Computed values

Task: estimate the r2SCAN+rVV10 result for the reaction Si-C + HF → Si-F + H-C of one molecule with one Si-C bond in amorphous hydrogenated silicon carbide (a-SiC:H) containing 42 at.% hydrogen (Si<sub>40</sub>C<sub>44</sub>H<sub>60</sub> model) (at one 1.9 Å bond picked for a low transition state, with the attacked Si bonded to 4 C, and the leaving C to 4 Si at angles of 86°, 121° and 122° to the bond, in the product) (remark: the glass is a bond-switching model).
Answer: distance from the attacked Si to the leaving C 2.63 Å, distance from the attacked Si to the molecule's F 1.71 Å, distance from the molecule's F to the transferred H 1.59 Å and distance from the leaving C to the transferred H 1.08 Å

Task: estimate the r2SCAN+rVV10 result for the reaction Si-C + HCl → Si-Cl + H-C of one molecule with one Si-C bond in OSG network (SiCOH) of composition Si<sub>32</sub>C<sub>16</sub>O<sub>48</sub>H<sub>32</sub> whose bridging units are 25% CH<sub>2</sub> (product of attack on Si (linked to 2 O, 2 C) with C leaving (linked to 2 H, 2 Si, at 107°/110°/115° to the bond), for one representative linkage of 1.86 Å) (remark: the glass is a bond-switching model).
Answer: distance from the attacked Si to the leaving C 3.37 Å, distance from the attacked Si to the molecule's Cl 2.08 Å, distance from the molecule's Cl to the transferred H 2.86 Å and distance from the leaving C to the transferred H 1.09 Å

Q: What does r2SCAN+rVV10 give for the reaction Si-C + NH3 → Si-NH2 + H-C of one molecule with one Si-C bond in amorphous silicon oxycarbide with 9% C and no H (modelled as Si42C10O64) (at one 1.97 Å bond picked as typical, with the attacked Si bonded to 3 O and 1 C, and the leaving C to 4 Si at angles of 100°, 110° and 111° to the bond, in the product) (remark: the glass is a bond-switching model; other bonds change too)?
A: The distance from the attacked Si to the leaving C is 4.21 Å, the distance from the attacked Si to the molecule's N is 1.77 Å, the distance from the molecule's N to the transferred H is 4.11 Å and the distance from the leaving C to the transferred H is 1.10 Å.

Q: What does r2SCAN+rVV10 give for the reaction Si-CH3 + H2S → Si-SH + CH4 of one molecule with one Si-CH3 bond in hydrogenated amorphous silicon carbon nitride (SiCN:H) with 39 at.% H (model composition Si<sub>36</sub>N<sub>22</sub>C<sub>28</sub>H<sub>54</sub>) (molecule alongside but not yet reacted, at one 1.87 Å bond between the attacked Si (bonded to 1 N, 3 C) and the leaving C (bonded to 3 H, 1 Si, at 111°, 111° and 112° to the bond), selected for its low transition state) (remark: the glass is a bond-switching model)?
A: The distance from the attacked Si to the leaving C is 1.87 Å, the distance from the attacked Si to the molecule's S is 4.40 Å, the distance from the molecule's S to the transferred H is 1.34 Å and the distance from the leaving C to the transferred H is 2.83 Å.

Q: What does r2SCAN+rVV10 give for the reaction Si-CH3 + H2 → Si-H + CH4 of one molecule with one Si-CH3 bond in organosilicate glass (SiCOH) with one methyl group to each Si (modelled as Si22C22O33H66) (at one 1.85 Å bond picked for a low product, with the attacked Si bonded to 3 O and 1 C, and the leaving C to 3 H and 1 Si at angles of 110°, 110° and 113° to the bond, with the molecule beside it, before it reacts) (remark: the glass is a bond-switching model)?
A: The distance from the attacked Si to the leaving C is 1.85 Å, the distance from the attacked Si to the molecule's attacking H is 3.21 Å, the distance from the molecule's attacking H to the transferred H is 0.74 Å and the distance from the leaving C to the transferred H is 3.11 Å.

Q: What does r2SCAN+rVV10 give for the reaction Si-C + HF → Si-F + H-C of one molecule with one Si-C bond in hydrogenated amorphous silicon carbonitride (SiCN:H) with 21% H (modelled as Si46N32C26H28) (at one 1.88 Å bond picked as typical, with the attacked Si bonded to 4 C, and the leaving C to 1 H and 3 Si at angles of 92°, 113° and 137° to the bond, with the molecule beside it, before it reacts) (remark: the glass is a bond-switching model)?
A: The distance from the attacked Si to the leaving C is 1.91 Å, the distance from the attacked Si to the molecule's F is 3.35 Å, the distance from the molecule's F to the transferred H is 0.95 Å and the distance from the leaving C to the transferred H is 1.91 Å.

Q: What does r2SCAN+rVV10 give for the reaction Si-C + HF → Si-F + H-C of one molecule with one Si-C bond in a-SiBCN containing 8 at.% H (Si<sub>28</sub>B<sub>24</sub>N<sub>54</sub>C<sub>8</sub>H<sub>10</sub> cell) (in the cleavage product of one 1.9 Å bond selected for a low-lying TS, attacked Si originally coordinated to 3 N and 1 C, departing C to 2 B and 2 Si at 91°, 109° and 118° relative to that bond) (remark: the glass is a bond-switching model; the molecule splits at another bond first; the attacked bond doesn't fully break)?
A: The distance from the attacked Si to the leaving C is 1.97 Å, the distance from the attacked Si to the molecule's F is 1.71 Å, the distance from the molecule's F to the transferred H is 2.46 Å and the distance from the leaving C to the transferred H is 1.14 Å.

Task: estimate the r2SCAN+rVV10 result for the reaction Si-CH3 + HCl → Si-Cl + CH4 of one molecule with one Si-CH3 bond in p-OSG (SiCOH) with 2 CH3 per 3 Si (cell composition Si<sub>27</sub>C<sub>18</sub>O<sub>45</sub>H<sub>54</sub>) (at one 1.84 Å bond picked for a low transition state, with the attacked Si bonded to O at 1.61, O at 1.63, O at 1.63 and C at 1.84 Å, and the leaving C to 3 H and 1 Si at angles of 111°, 111° and 112° to the bond, with the molecule beside it, before it reacts) (remark: the glass is a bond-switching model).
Answer: distance from the attacked Si to the leaving C 1.84 Å, distance from the attacked Si to the molecule's Cl 4.66 Å, distance from the molecule's Cl to the transferred H 1.30 Å and distance from the leaving C to the transferred H 5.68 Å

Task: estimate the r2SCAN+rVV10 result for the reaction Si-CH3 + H2O → Si-OH + CH4 of one molecule with one Si-CH3 bond in organosilicate glass (SiCOH) with one methyl group to three Si (modelled as Si30C10O55H30) (at one 1.83 Å bond picked as typical, with the attacked Si bonded to 3 O and 1 C, and the leaving C to 3 H and 1 Si at angles of 110°, 111° and 111° to the bond, with the molecule beside it, before it reacts) (remark: the glass is a bond-switching model).
Answer: distance from the attacked Si to the leaving C 1.83 Å, distance from the attacked Si to the molecule's O 4.33 Å, distance from the molecule's O to the transferred H 0.97 Å and distance from the leaving C to the transferred H 4.48 Å

Q: What does r2SCAN+rVV10 give for the reaction Si-C + NH3 → Si-NH2 + H-C of one molecule with one Si-C bond in amorphous SiOCN with 11% H (modelled as Si40O40N18C10H14) (at one 1.88 Å bond picked as typical, with the attacked Si bonded to 2 O, 1 N and 1 C, and the leaving C to 2 H and 2 Si at angles of 106°, 106° and 129° to the bond, with the molecule beside it, before it reacts) (remark: the glass is a bond-switching model)?
A: The distance from the attacked Si to the leaving C is 1.89 Å, the distance from the attacked Si to the molecule's N is 3.54 Å, the distance from the molecule's N to the transferred H is 1.02 Å and the distance from the leaving C to the transferred H is 4.67 Å.